DFT results

MoN2V [P-3m1], (10-10) surface, 7.3 Å thick layer by r²SCAN (remark: doubtful: it includes the strain energy of another functional's geometry) -> surface energy per unit area 2.33 J/m^2
CoGaHf [P-62m], (10-10) surface, 6.0 Å thick layer by LDA (remark: doubtful: it includes the strain energy of another functional's geometry) -> surface energy per unit area 2.75 J/m^2
molybdenum, (1 1 1) surface, 6.3 Å thick layer by PET-MAD-S 1.6 (machine-learned potential) -> surface energy per unit area 3.25 J/m^2 [expt.: Mo (bcc, Im-3m): mean surface energy 2.2 J/m²]
scandium(III) oxide [R-3c], (0001) surface, 9.4 Å thick layer by PBE (remark: doubtful: it includes the strain energy of another functional's geometry) -> surface energy per unit area 1.36 J/m^2
Mg2Zn3Te5 [R3m], (010) surface, 6.6 Å film by PET-OMat-S (machine-learned potential) -> surface energy per unit area 0.26 J/m^2
AlAs2In2Sb [P3m1], (11-20) surface, 4.3 Å thick layer by MACE-MPA-0 (machine-learned potential) -> surface energy per unit area 0.41 J/m^2
SSeSn [Imma], (1 1 0) surface, 8.1 Å thick layer by PBE+D3(BJ) (remark: doubtful: it includes the strain energy of another functional's geometry) -> surface energy per unit area 0.45 J/m^2
tantalum(V) oxide [Cmmm], (0 1 0) surface, 19.7 Å thick layer by PBE -> surface energy per unit area 0.61 J/m^2
Cd3HgTe4 [Cm], (0 1 0) surface, 9.2 Å thick layer by PBEsol -> surface energy per unit area 0.20 J/m^2
Nb2CN [P-3m1], (10-10) surface, 5.2 Å film by PBEsol -> surface energy per unit area 2.59 J/m^2
SSeSn2 [R-3m], (11-20) surface, 6.2 Å thick layer by PET-MAD-S 1.6 (machine-learned potential) -> surface energy per unit area 0.54 J/m^2
beta-gallium(III) nitride, (1 1 0) surface, 9.5 Å thick layer by PBE (remark: doubtful: it includes the strain energy of another functional's geometry) -> surface energy per unit area 1.82 J/m^2